Rh2Cu5 in P-1, Pt substituting for Cu (next to 8 Cu and 4 Rh), 1 in 20 by DFT (r2SCAN) => substitution energy -0.3 eV
CdZn5S5Se in Cm, chlorine substituting for sulfur (ClS) (site 1 of 5), site fraction 1/15 by MACE-MPA-0 (machine-learned potential) => substitution energy -0.1 eV
SrMg2I6, Cl substituting for I (next to 2 Mg and 1 Sr) in a sheet, 1 in 18 by DFT-PBEsol => substitution energy -0.8 eV
Ta in Im-3m, Ba substituting for Ta, 1 in 32 by SevenNet-l3i5 (machine-learned potential) => substitution energy 5.3 eV
RbCuC2 in P4_2/mmc, strontium substituting for rubidium (SrRb), site fraction 1/8 by optB88-vdW (remark: doubtful: it includes the strain energy of another functional's geometry) => substitution energy -0.4 eV
CdAlSbTe in R3m, zinc substituting for cadmium (ZnCd), site fraction 1/7 by DFT-PBEsol => substitution energy -0.1 eV
W2TiSi2C5 in P3m1, antimony substituting for silicon (SbSi) (site 2 of 2), site fraction 1/8 by DFT-PBEsol => substitution energy 2.6 eV
TlBiSSe in R3m, lead substituting for thallium (PbTl), site fraction 1/7 by DFT-PBEsol (remark: doubtful) => substitution energy 0.4 eV
Ti5ZnAl2 in C2/m, Pb substituting for Al, 1 in 8 by DFT-PBEsol (remark: doubtful: it relaxed to a cell whose proportions differ from the given one's by over 8%) => substitution energy 1.1 eV
In5GaSe6 in P3m1, aluminum substituting for indium (AlIn) (site 2 of 5), site fraction 1/20 by MACE-MPA-0+D3(BJ) (machine-learned potential) => substitution energy -0.3 eV
SrSi7P10 in P1, selenium substituting for phosphorus (SeP) (site 3 of 10), site fraction 1/20 by optB88-vdW (remark: doubtful: it includes the strain energy of another functional's geometry) => substitution energy 0.7 eV
2H-MoTe2 in P63/mmc, Hf substituting for Mo, 1 in 8 by PET-OMat-S (machine-learned potential) (remark: doubtful: it includes the strain energy of another functional's geometry) => substitution energy -0.7 eV
Ra2PbTeO6 in Fm-3m, indium substituting for lead (InPb), site fraction 1/4 by DFT-PBEsol (remark: doubtful) => substitution energy 0.0 eV
MgZr12Al3 in P4/mmm, lead substituting for aluminum (PbAl) (site 2 of 2), site fraction 1/6 by DFT-PBEsol => substitution energy 0.4 eV
beta-PbO, rhenium substituting for lead (RePb), site fraction 1/16 by rMS-RPBEl (remark: doubtful: it includes the strain energy of another functional's geometry) => substitution energy 2.9 eV
cinnabar CdTe in P3_121, bismuth substituting for tellurium (BiTe), site fraction 1/12 by DFT-PBEsol => substitution energy 1.5 eV
Lu2ScAlO6 in C2/m, zirconium substituting for scandium (ZrSc), site fraction 1/4 by DFT-PBEsol => substitution energy 2.3 eV
Y2Sc3AlN6 in C2, cadmium substituting for scandium (CdSc) (site 2 of 3), site fraction 1/9 by MACE-MPA-0 (machine-learned potential) => substitution energy 4.7 eV
FeIr5 in P4/mmm, nickel substituting for iron (NiFe), site fraction 1/8 by MACE-MPA-0 (machine-learned potential) => substitution energy 0.1 eV
Al6PAsSb4 in P1, boron substituting for aluminum (BAl) (site 6 of 6), site fraction 1/24 by DFT-PBEsol => substitution energy 2.1 eV
V2Cl3Br3 in P-62m, cadmium substituting for vanadium (Cd_V), site fraction 1/6 by rev-vdW-DF2 => substitution energy 1.4 eV
Ti3InN in R-3m, cadmium substituting for titanium (CdTi), site fraction 1/21 by DFT (r2SCAN) => substitution energy 2.5 eV
SnSe2, Cl substituting for Se in a sheet, 1 in 24 by hybrid DFT (HSE06) (remark: doubtful: it includes the strain energy of another functional's geometry) => substitution energy -0.4 eV
Ba3Ta2O7 in I4/mmm, niobium substituting for tantalum (NbTa), site fraction 1/4 by SOGGA (remark: doubtful: it includes the strain energy of another functional's geometry) => substitution energy 0.0 eV
KAuC2 in P4/mmm, mercury substituting for gold (HgAu), site fraction 1/8 by r2SCAN+SOC (remark: doubtful) => substitution energy 1.3 eV
FePt3 in P4/mmm, hafnium substituting for iron (HfFe), site fraction 1/8 by DFT-PBEsol => substitution energy -3.4 eV
SrRuIrSi2 in I-4m2, molybdenum substituting for ruthenium (MoRu), site fraction 1/5 by hybrid DFT (HSE06) => substitution energy 1.9 eV
UFe2P2 in I4/mmm, niobium substituting for uranium (NbU), site fraction 1/5 by SevenNet-l3i5 (machine-learned potential) => substitution energy 0.7 eV
Cu4GaP10 in R3m, lithium substituting for copper (LiCu) (6-fold site), site fraction 1/8 by DFT-PBEsol => substitution energy -0.5 eV
A15 Mo3Al in Pm-3n, scandium substituting for aluminum (ScAl), site fraction 1/8 by PET-OMAD-S (machine-learned potential) => substitution energy 1.8 eV
stannite Cu2ZnSiTe4 in I-42m, Sc substituting for Zn, 1 in 5 by DFT (LDA) (remark: doubtful: it includes the strain energy of another functional's geometry) => substitution energy -0.7 eV
Mg2Ni3In3 in P6_3/mcm, cadmium substituting for indium (CdIn), site fraction 1/12 by DFT-PBEsol => substitution energy 0.5 eV